With Boltzmann equation in r2SCAN, with Sr's mass set to 16, we obtain for SrBe3O4 [P-62c, No. 190] (temperature: 300, mass of: Sr, mass: 16.0) a mean lattice thermal conductivity at 300 K by the Boltzmann equation in r2SCAN, with one element's mass changed of 11.95 W/(m K), a lattice thermal conductivity in its best direction at 300 K by the Boltzmann equation in r2SCAN, with one element's mass changed of 12.11 W/(m K), a lattice thermal conductivity in its worst direction at 300 K by the Boltzmann equation in r2SCAN, with one element's mass changed of 11.63 W/(m K), a ratio of the best direction's lattice thermal conductivity to the worst's at 300 K by the Boltzmann equation in r2SCAN, with one element's mass changed of 1.04, a mean lattice thermal conductivity with one isotope of each element at 300 K by the Boltzmann equation in r2SCAN, with one element's mass changed of 11.97 W/(m K) and a mean width of the phonons, as a share of their frequency, at 300 K by the Boltzmann equation in r2SCAN, with one element's mass changed of 1.77 %.
Calculations on ZrNi4Pt [F-43m, No. 216] with DFT-r2SCAN yield a volume of 12.7 Å³ per atom.
Calculations on Ga4SbAs3 [P-43m, No. 215] with r2SCAN+rVV10 yield a theoretical band gap of 0.43 eV. As measured, GaAs0.75Sb0.25 (alloy, F-43m) has a band gap of 1.08 eV (film, 300 K, photoemission).
With DD-r2SCANH with spin-orbit coupling, we obtain for BaSi4O9 [P321] a theoretical band gap of 8.40 eV.
With DFT-r2SCAN, we obtain for the (010) surface of LiGaGe2Te6 [Cc] (remark: perhaps lowered by a distortion) a surface energy of 0.32 J/m².
With Eliashberg theory (on r2SCAN's linear response, with PBEsol's spin-orbit correction), we obtain for ZrPtGa [P-62c] a Sommerfeld coefficient γ in r2SCAN, with any correction for spin-orbit coupling of 3.08 mJ/(mol K²), a superconducting temperature by anisotropic Eliashberg theory in r2SCAN, with any correction for spin-orbit coupling of 0.3 K, an electron-phonon coupling λ in r2SCAN, with any correction for spin-orbit coupling of 0.40, a superconducting temperature by isotropic Eliashberg theory in r2SCAN, with any correction for spin-orbit coupling of 0.2 K, a London penetration depth without defects in r2SCAN, with any correction for spin-orbit coupling of 149 nm and a coherence length without defects in r2SCAN, with any correction for spin-orbit coupling of 976 nm.
With PBEsol, harmonic, we obtain for Zr4Pt2N [Fd-3m, No. 227] (element: Pt) a root-mean-square displacement of Pt along one axis at 298 K by PBEsol of 0.096 Å.
With isotropic Eliashberg theory in r2SCAN, we obtain for Y5ZrN4 [C2/m, No. 12] a superconducting temperature by isotropic Eliashberg theory of 0.0 K.
Calculations on CoAl6Ge2 [P-62m, No. 189] with r2SCAN+rVV10 yield a volume of 15.7 Å³ per atom.
With DFT-r2SCAN, we obtain for Nb4SiC3 [P63/mmc, No. 194] a phonon-limited resistivity at 300 K along the best direction in r2SCAN, with any correction for spin-orbit coupling of 36.76 μΩ cm.
Calculations on Li4Pd3 [R-3m, No. 166] with r2SCAN, from the optical spectrum yield a plasma energy of the free electrons of 3.95 eV.
With Boltzmann equation in the hybrid HSE06, we obtain for Mg4VO5 [I4/m, No. 87] a share of the lattice thermal conductivity that is tunnelling between modes at 300 K by the Boltzmann equation in HSE06 of 1.75 % and a mean width of the phonons, as a share of their frequency, at 300 K by the Boltzmann equation in HSE06 of 0.73 %.
Calculations on KAlTe2 [I4/mcm, No. 140] with B3LYP, of the electrons alone, at long wavelengths yield a birefringence of 0.270 and a refractive index of 2.245.
Calculations on K2MnCr2Se6 [C2/m, No. 12] with DFT-r2SCAN yield a shear modulus of 23 GPa and a Young's modulus of 58 GPa.
With DFT-HSE06, we obtain for HfNbO4 [I41md, No. 109] (remark: without scattering by spins) a lattice thermal conductivity along a at 300 K by the Boltzmann equation in HSE06 of 10.40 W/(m K), a lattice thermal conductivity along b at 300 K by the Boltzmann equation in HSE06 of 10.40 W/(m K), a lattice thermal conductivity along c at 300 K by the Boltzmann equation in HSE06 of 11.96 W/(m K), a mean lattice thermal conductivity with one isotope of each element at 300 K by the Boltzmann equation in HSE06 of 10.95 W/(m K) and a lattice thermal conductivity in its best direction at 300 K by the Boltzmann equation in HSE06 of 11.96 W/(m K).
Calculations on Sr3Al2As4 [C2/c, No. 15] with DFT-r2SCAN yield a lattice thermal conductivity along a at 300 K by the Boltzmann equation in r2SCAN of 1.85 W/(m K), a lattice thermal conductivity along b at 300 K by the Boltzmann equation in r2SCAN of 1.94 W/(m K), a lattice thermal conductivity along c at 300 K by the Boltzmann equation in r2SCAN of 1.54 W/(m K), a free path beyond which half of the heat is carried at 300 K by the Boltzmann equation in r2SCAN of 31.8 nm, a mean lattice thermal conductivity with one isotope of each element at 300 K by the Boltzmann equation in r2SCAN of 1.78 W/(m K) and a share of the heat-carrying phonons' scattering that is by four-phonon collisions at 300 K by the Boltzmann equation in r2SCAN of 11.0 %.
With r2SCAN+rVV10, we obtain for a (001) slab of indium sesquitelluride (In2Te3) [Cc, No. 9] a surface energy of 0.56 J/m².
With DFT-r2SCAN, we obtain for Bi2FeS4 [Pnma, No. 62] a formation energy of -0.40 eV per atom.
With r2SCAN, with a whole hole, we obtain for K4Ti2(O2)2F8·H2O [C2/c, No. 15] (element: O, hole: whole) a first inflection of the O K edge with a whole hole of 532.0 eV, a first peak of the O K edge with a whole hole of 532.4 eV, a cross-section at the first peak of the O K edge with a whole hole of 4.133 Mb and a tallest peak of the O K edge with a whole hole of 532.4 eV.
With r2SCAN, from the optical spectrum, we obtain for Nb8RhSi2Sb4 [I-42m, No. 121] a plasma energy of the free electrons of 2.80 eV.
Calculations on LaHfSbO6 [P312, No. 149] with r2SCANh yield a theoretical least direct gap of 5.11 eV, a density of 6.88 g/cm³ and an energy above competing phases of 38 meV/atom.
With DFT-r2SCAN, we obtain for LaGeH [Cmcm, No. 63] a free path beyond which half of the heat is carried at 300 K by the Boltzmann equation in r2SCAN of 37.5 nm and a share of the heat-carrying phonons' scattering that is by four-phonon collisions at 300 K by the Boltzmann equation in r2SCAN of 8.5 %.
With r2SCAN+rVV10, we obtain for YWN2 [Pnma] a magnetic moment of 0.00 μB per atom.
With DFT-r2SCAN, we obtain for SnV6O12 [R-3, No. 148] a volume of 10.0 Å³ per atom.